Task: estimate the r²SCAN+rVV10 result for the reaction BCl3 → BCl2* + Cl* (dissociative adsorption) on adsorbate-free α-quartz SiO2(0001) slab capped by siloxane linkages (simulation cell of area 1.44 nm²) (remark: so low a frequency is only rough).
Answer: lower bound on the transition state's imaginary frequency 72 cm-1

Q: What does r²SCAN+rVV10 give for the etch step (*Si)2(*SiH)SiH + H2O(g) + H2O(g) → (*Si)2SiH(OH) + *SiH2 + H2O(g) (H2O breaking the Si-Si dimer bond, with a second H2O as the proton's relay) on Si(100)(2×1)-H, one H atop each dimer atom (cell area 1.18 nm²)?
A: The lower bound on the transition state's imaginary frequency is 171 cm-1.